Computed values

Calculations on BaSrGa$_2$ [Amm2] with r²SCAN yield a V/N of 33.7 Å^3/atom.